DFT results

| formula | symmetry | system | method | remark | result |
|---|---|---|---|---|---|
| MgHf4InN2 | P-6m2 | (11-20) surface, 8.0 Å film | r2SCAN meta-GGA | - | density of states N(E) averaged over approximately EF ± 0.2 eV 0.565 states/eV per atom |
| AgInSe2 | R-3m | Ga substituting for In, 1 in 7 | HSE06 hybrid DFT | doubtful: it includes the strain energy of another functional's geometry | energy of substitution 0.35 eV |
| YLiB4H16 | P-42m, No. 111 | neutral hydrogen monovacancy (V_{H}) (site 2 of 3), vs. pure elements, 44 atoms/cell | rev-vdW-DF2 | - | formation energy 1.86 eV |
| Ni6Co5Al | Immm | - | r2SCAN meta-GGA | - | magnetic moment per atom 1.05 μB/atom |
| Au4LiNa3Br8 | R-3m, No. 166 | - | PET-OMat-S (machine-learned potential) | - | V/N 33.9 Å³/atom |
| CoSc7Br12 | R-3, No. 148 | - | DFT-LDA | - | calculated width of the largest electronic gap close to EF 1.363 eV; calculated occupied-unoccupied gap 0.181 eV |
| EuC2 (100) | I4/mmm, No. 139 | 3.8 Å thick layer | DFT (PBEsol) | doubtful | WF 3.74 eV |
| ThSrK2S4 | P2/m, No. 10 | neutral potassium monovacancy (V_{K}) (site 2 of 2), 48-atom supercell | r2SCAN meta-GGA | - | calculated width of the largest electronic gap close to EF 2.845 eV; calculated occupied-unoccupied gap 0.000 eV |
| Y2GeAs | Cmcm, No. 63 | - | PET-MAD-S 1.6 (machine-learned potential) | - | formation energy from the elements -1.38 eV per atom |
| Cu5Mg (10-10) | R32, No. 155 | 3.9 Å thick layer | HSE06 hybrid DFT | doubtful: it includes the strain energy of another functional's geometry | γ_surf 1.31 J/m^2 |
| Zn2CdMgSi2O8 | Pm, No. 6 | - | HSE06 hybrid DFT | - | calculated band-gap energy 4.08 eV |
| IrNaK2H6 (110) | Fm-3m, No. 225 | 5.7 Å thick layer | DFT (PBEsol) | - | conduction band minimum below the vacuum level 1.74 eV |
| Ru2Si (001) | C2/m, No. 12 | 10.8 Å thick layer | r2SCAN meta-GGA | - | γ_surf 2.58 J/m^2 |
| AuFe2Zr3 | - | (101)-oriented slab, about 9 Å thick, orientation given in the ordered crystal's axes, with ruthenium in place of the outermost iron | HSE06 hybrid DFT | - | calculated band-gap energy 0.00 eV |
| Ni2ZrGe3 | I4/mmm, No. 139 | arsenic replacing germanium (As_{Ge}) (5-fold site), 1 out of 12 | DFT-LDA | doubtful: it includes the strain energy of another functional's geometry | energy of substitution -0.45 eV |
| BaAgCuSb2 | P4/nmm | (100) surface, 4.7 Å film | HSE06 hybrid DFT | doubtful: it includes the strain energy of another functional's geometry | γ_surf 0.60 J/m^2 |
| rock-salt MgSe | Fm-3m, No. 225 | cobalt replacing magnesium (Co_{Mg}), 1 out of 27 | DFT (PBEsol) | - | M_tot per cell 3 Bohr magnetons; maximum site-projected spin moment 2.301 Bohr magnetons |
| Al2TiHf | P4/mmm, No. 123 | zirconium replacing hafnium (Zr_{Hf}), 1 out of 8 | DFT-LDA | - | density of states N(E) averaged over approximately EF ± 0.4 eV 0.825 states/eV per atom |
| Cu3Ni (001) | Pmmn, No. 59 | 12.9 Å thick layer | r2SCAN meta-GGA | - | WF 4.80 eV |
| Ir3Hf2Mg (101) | P4/mmm, No. 123 | 12.0 Å thick layer | MS0 | - | WF 3.66 eV |
| AlNbTiN | P-6m2, No. 187 | neutral niobium-on-aluminum antisite (Nb_{Al}) (next to 6 Al and 6 Nb), 32-atom supercell | DFT-LDA | - | density of states N(E) averaged over approximately EF ± 0.4 eV 0.478 states/eV per atom |
| InGeI3 | Cmcm | (110) surface, 12.4 Å film | HSE06 hybrid DFT | - | average nearest-neighbour interatomic distance 2.956 Å; slab thickness between the outermost nuclei 11.31 Å; minimum interatomic distance 2.707 Å |
| Zr2TiMoC4 | R3m | P substituting for C (next to 3 Mo and 3 Zr), 1 in 16 | DFT (PBEsol) | doubtful: the cell, or its vacuum, may be too small for this result | density of states N(E) averaged over approximately EF ± 0.4 eV 0.216 states/eV per atom |
| Sn4CdTe5 | I4/mmm, No. 139 | - | r2SCAN meta-GGA | - | density of states N(E) averaged over approximately EF ± 0.2 eV 0.092 states/eV per atom |